| Crystal | Space group | System | Method | Remark | Result |
|---|---|---|---|---|---|
| Ca3STe2 | P63/mmc | - | r²SCAN+SOC | - | theoretical electronic band gap 1.7 eV |
| SrZn2InGa | Imm2, orthorhombic | (010) facet, 8.7 Å thick film | r2SCAN | - | theoretical electronic band gap 0.0 eV |
| Pb5SnSe6 | Amm2, orthorhombic | freestanding sheet, 2 layers thick | HSE06 | doubtful | electron affinity 3.0 eV |
| TaSiP | P4/nmm, tetragonal | - | PET-OMat-S (machine-learned potential) | without LO-TO splitting | highest Γ-point phonon frequency 446 1/cm |
| W3MoS4Te4 | Cm, monoclinic | - | HSE06 | - | theoretical direct band gap 1.621 eV; reciprocal of the direction-averaged inverse hole effective mass 0.962 m₀ |
| TiNb2C2 | C2/c, monoclinic | Zr on the Ti site, substituted fraction x = 1/6 | HSE06 | - | D(E) averaged from about 0.4 eV below to about 0.4 eV above E_F 0.378 states/eV per atom |
| BaMgAu | P4/nmm, tetragonal | (100) facet, 13.4 Å thick film | vdW-DF3-opt1 | - | work function 3.1 eV |
| KIrS2 | P-3m1, trigonal | - | PBEsol | - | min. optical phonon freq. at Γ (imag. as negative) 98.27 1/cm |
| HfSnS2Te2 | Cm, monoclinic | neutral Sn monovacancy (next to 4 S and 2 Te), supercell size: 36 atoms, reference: pure elements | HSE06 | doubtful: it includes the strain energy of another functional's geometry | ΔE_f 1.3 eV |
| La2MnReIn10 | I4/mmm | - | PBEsol | - | ΔE_f -0.2 eV atom⁻¹ |
| Cu2ZrS3 | P21/m, monoclinic | freestanding sheet, 2 layers thick | HSE06+D3 | doubtful: the cells may differ in a second way, such as a distortion that only some of them made, so their differences needn't come from the stated change | cleaving energy 0.3 J m-2 |
| Cu3In | I4/mmm, tetragonal | (100) facet, 3.8 Å thick film | r2SCAN | - | average nearest-neighbor distance 2.528 Å; film thickness t from the outermost nuclear positions 2.924 Å; closest atom–atom distance 2.479 Å |
| Ca3Cu7Zn2 | R-3m, rhombohedral | - | N12 | - | volume per atom 16 Å3/atom |
| Ag2ZnSiTe4 | I-42m | Sb substituting for Si, 1 in 5 | PBEsol | doubtful: the moment doesn't fit the electron count, so bands are partly filled on this k-mesh | total spin magnetic moment of the cell 0.686 Bohr magnetons; largest on-site spin moment 0.062 Bohr magnetons |
| BaIr4In6 | I-42m, tetragonal | - | r²SCAN+SOC | doubtful: it includes the strain energy of another functional's geometry | ΔE_f -0.3 eV atom⁻¹ |
| ScTiCo2 | P4/mmm, tetragonal | (110) facet, 4.2 Å thick film | rMS-RPBEl | doubtful | total magnetic moment per atom 0.1 μB per atom |